K$_2$SnO$_2$ [#19]
functional: r2SCAN
average vibrational frequency of the potassium atoms: 124 cm^-1
average vibrational frequency of the tin atoms: 145 cm^-1
average vibrational frequency of the oxygen atoms: 344 cm^-1

Na$_2$MnSiO$_4$ [#7]
functional: r²SCAN+U
average vibrational frequency of the sodium atoms: 207 cm^-1
average vibrational frequency of the manganese atoms: 204 cm^-1
average vibrational frequency of the silicon atoms: 576 cm^-1
average vibrational frequency of the oxygen atoms: 463 cm^-1

YCrTiO$_5$ [#55]
functional: r²SCAN+U
average vibrational frequency of the yttrium atoms: 171 cm^-1
average vibrational frequency of the chromium atoms: 330 cm^-1
average vibrational frequency of the titanium atoms: 356 cm^-1
average vibrational frequency of the oxygen atoms: 450 cm^-1

Sr$_2$CaTe$_3$ [#164]
functional: r²SCAN+rVV10
average vibrational frequency of the strontium atoms: 109 cm^-1
average vibrational frequency of the calcium atoms: 153 cm^-1
average vibrational frequency of the tellurium atoms: 91 cm^-1

LiBaBO$_3$ [#14]
functional: r2SCAN
average vibrational frequency of the lithium atoms: 411 cm^-1
average vibrational frequency of the barium atoms: 104 cm^-1
average vibrational frequency of the boron atoms: 895 cm^-1
average vibrational frequency of the oxygen atoms: 441 cm^-1

LuV2O6 [P-1]
functional: r²SCAN+U
average vibrational frequency of the lutetium atoms: 123 cm^-1
average vibrational frequency of the vanadium atoms: 355 cm^-1
average vibrational frequency of the oxygen atoms: 446 cm^-1

Bi$_2$Ge$_3$Te$_6$ [#160]
functional: r²SCAN+rVV10
⟨ω$_{ph}$⟩: 95 cm^-1
equivalent Debye temperature for the first phonon frequency moment: 183 K
maximum phonon gap width Δω$_{max}$: 0 cm^-1
zero-point energy (ZPE): 17.7 meV atom⁻¹
specific isochoric heat capacity c$_v$ at T = 298 K: 0.192 kJ/(kg K)

Ag2BeSnSe4 [I-42m]
functional: r²SCAN+rVV10
⟨ω$_{ph}$⟩: 163 cm^-1
equivalent Debye temperature for the first phonon frequency moment: 313 K
maximum phonon gap width Δω$_{max}$: 175 cm^-1
zero-point energy (ZPE): 30.3 meV atom⁻¹
specific isochoric heat capacity c$_v$ at T = 298 K: 0.281 kJ/(kg K)

Sr$_2$In$_2$O$_5$ [#12]
functional: r2SCAN
average vibrational frequency of the strontium atoms: 151 cm^-1
average vibrational frequency of the indium atoms: 167 cm^-1
average vibrational frequency of the oxygen atoms: 367 cm^-1

Ba$_3$Fe$_2$PtO$_9$ [#186]
functional: r²SCAN+U
⟨ω$_{ph}$⟩: 288 cm^-1
equivalent Debye temperature for the first phonon frequency moment: 553 K
maximum phonon gap width Δω$_{max}$: 46 cm^-1
zero-point energy (ZPE): 53.7 meV atom⁻¹
specific isochoric heat capacity c$_v$ at T = 298 K: 0.360 kJ/(kg K)

Ca$_2$BiAlO$_6$ [#14]
functional: r2SCAN
average vibrational frequency of the calcium atoms: 219 cm^-1
average vibrational frequency of the bismuth atoms: 167 cm^-1
average vibrational frequency of the aluminum atoms: 368 cm^-1
average vibrational frequency of the oxygen atoms: 411 cm^-1

ScGaTeO6 [P-31c]
functional: r2SCAN
average vibrational frequency of the scandium atoms: 253 cm^-1
average vibrational frequency of the gallium atoms: 240 cm^-1
average vibrational frequency of the tellurium atoms: 264 cm^-1
average vibrational frequency of the oxygen atoms: 478 cm^-1

Rb$_2$C$_2$O$_4$ [#55]
functional: r2SCAN
average vibrational frequency of the rubidium atoms: 84 cm^-1
average vibrational frequency of the carbon atoms: 938 cm^-1
average vibrational frequency of the oxygen atoms: 463 cm^-1

MnPtTeO6 [P-31c]
functional: r²SCAN+U
average vibrational frequency of the manganese atoms: 170 cm^-1
average vibrational frequency of the platinum atoms: 204 cm^-1
average vibrational frequency of the tellurium atoms: 252 cm^-1
average vibrational frequency of the oxygen atoms: 480 cm^-1

monoclinic Fe$_3$Se$_4$
functional: r²SCAN+rVV10
average vibrational frequency of the iron atoms: 138 cm^-1
average vibrational frequency of the selenium atoms: 142 cm^-1

Mg$_4$MnTe$_4$Se [#82]
functional: r²SCAN+rVV10
average vibrational frequency of the magnesium atoms: 231 cm^-1
average vibrational frequency of the manganese atoms: 156 cm^-1
average vibrational frequency of the tellurium atoms: 96 cm^-1
average vibrational frequency of the selenium atoms: 131 cm^-1

HgSnSe [#156]
functional: r²SCAN+rVV10
⟨ω$_{ph}$⟩: 77 cm^-1
equivalent Debye temperature for the first phonon frequency moment: 148 K
maximum phonon gap width Δω$_{max}$: 0 cm^-1
zero-point energy (ZPE): 14.4 meV atom⁻¹
specific isochoric heat capacity c$_v$ at T = 298 K: 0.185 kJ/(kg K)

half-Heusler TiIrAs [F-43m]
functional: r2SCAN
average vibrational frequency of the titanium atoms: 265 cm^-1
average vibrational frequency of the iridium atoms: 133 cm^-1
average vibrational frequency of the arsenic atoms: 196 cm^-1

AgScTe$_2$ [#164]
functional: r²SCAN+rVV10
average vibrational frequency of the silver atoms: 60 cm^-1
average vibrational frequency of the scandium atoms: 172 cm^-1
average vibrational frequency of the tellurium atoms: 103 cm^-1

GaRuF6 [R-3]
functional: r2SCAN
average vibrational frequency of the gallium atoms: 253 cm^-1
average vibrational frequency of the ruthenium atoms: 253 cm^-1
average vibrational frequency of the fluorine atoms: 327 cm^-1

CaAg2O4 [I41/a]
functional: r2SCAN
average vibrational frequency of the silver atoms: 205 cm^-1
average vibrational frequency of the calcium atoms: 195 cm^-1
average vibrational frequency of the oxygen atoms: 429 cm^-1

BaNi$_2$V$_2$O$_8$ [#148]
functional: r²SCAN+U
average vibrational frequency of the barium atoms: 80 cm^-1
average vibrational frequency of the nickel atoms: 220 cm^-1
average vibrational frequency of the vanadium atoms: 417 cm^-1
average vibrational frequency of the oxygen atoms: 438 cm^-1

CsCl-type KF
functional: r2SCAN
average vibrational frequency of the potassium atoms: 139 cm^-1
average vibrational frequency of the fluorine atoms: 190 cm^-1

BaSrS2 [R-3m]
functional: r²SCAN+rVV10
average vibrational frequency of the barium atoms: 93 cm^-1
average vibrational frequency of the strontium atoms: 117 cm^-1
average vibrational frequency of the sulfur atoms: 190 cm^-1